B3LYP-D4/C-PCM predicts that the second transition state in the aqueous cleavage of the Sb-O bond of Sb(OH)2-OSb(OH)2 (a cluster model of the native oxide of a III-V compound of Sb) by HF2⁻ (3 further explicit waters, etchant at 1 mol/L, associative path; at this point: 2 H transfers) has a Sb–O(leaving group) distance of 2.170 angstrom and an imaginary frequency (absolute value) of 671 1/cm.
ωB97X-D3(BJ) gives gaseous SbOCl3 (name: trichlorooxoantimony) an interatomic distance d(Sb-O) of 1.784 angstrom, a Sb–Cl interatomic distance (central atom to ligand) of 2.275 angstrom, a smallest Cl–Sb–Cl bond angle of 101 °, a max. bond angle Cl-Sb-Cl of 102 ° and a ∠Cl–Sb–O of 117 °.